DFT-r2SCAN run on Al3V [I4/mmm], interstitial N next to a vacancy of Al, vacancy on the 4d Al site, D022 structure (remark: not checked against measurements) finished: formation energy relative to the most stable N site in the extreme Al-rich limit, where a native defect has zero formation energy = 2.20 eV, formation energy relative to the most stable N site in the extreme V-rich limit, where a native defect has zero formation energy = 0.58 eV, formation energy relative to the most stable N site, at the midpoint of the chemical potential range = 0.99 eV
DFT-PBEsol run on cubic ScAl₂ [Fd3̄m], defect pair of a N interstitial defect and an Al monovacancy (remark: not checked against measurements) finished: formation energy relative to the most stable N site in the extreme Al-rich limit, where a native defect has zero formation energy = 1.65 eV, formation energy relative to the most stable N site in the extreme Sc-rich limit, where a native defect has zero formation energy = 0.69 eV, formation energy relative to the most stable N site, at the midpoint of the chemical potential range = 1.17 eV
DFT-PBEsol run on tetragonal NbAl₃ [I4/mmm], defect pair of a N interstitial defect and an Al monovacancy, V_Al at Wyckoff 4d, D0₂₂ (Al3Ti-type) (remark: not checked against measurements) finished: formation energy relative to the most stable N site in the extreme Al-rich limit, where a native defect has zero formation energy = 2.87 eV, formation energy relative to the most stable N site in the extreme Nb-rich limit, where a native defect has zero formation energy = 0.68 eV, formation energy relative to the most stable N site, at the midpoint of the chemical potential range = 1.19 eV